DFT results

Formula	Space group	Case	Functional	Remark	Result
Ga2PAs	P4/mmm	on the lattice of In2PAs	HSE06	doubtful	density of states within about 0.2 eV of the Fermi level 0.545 states/eV per atom
CaNiSi2	P63/mmc	+2% uniaxial strain along [0001], other dimensions held	r2SCAN	-	mean distance to the nearest neighbour 2.501 Å; shortest distance from Si to its first shell of neighbours 2.323 Å; longest distance from Si to its first shell of neighbours 2.590 Å
Fe₆AlGe	P6̄m2	spin-paired calculation	optPBE-vdW	-	density of states within about 0.2 eV of the Fermi level 2.543 states/eV per atom; energy relative to the ferromagnetic start 283.1 meV per Fe atom
B2 IrAl	Pm-3m	at 12 GPa	revTPSS	-	density of states within about 0.2 eV of the Fermi level 0.235 states/eV per atom; mean Fermi velocity 4.862 10⁵ m/s
ordered Hg₀.₃₇₅Zn₀.₆₂₅S₀.₇₅Te₀.₂₅	P3m1	-	PBEsol	-	energy of formation -0.45 eV per atom
Ba3SrNi2Sb2O12	P-4m2	-	PBEsol	-	density of states within about 0.4 eV of the Fermi level 0.332 states/eV per atom
NaMg₂AlSeS₃	Cm	+2% (010) biaxial strain	GLLB-SC	-	mean electron mass 0.31 electron masses
monoclinic BaBiO₃	C2/m	+5.4% [010]/[100] shear strain	r2SCAN	-	mean distance to the nearest neighbour 2.267 Å; shortest distance from Ba to its first shell of neighbours 2.723 Å; longest distance from Ba to its first shell of neighbours 2.948 Å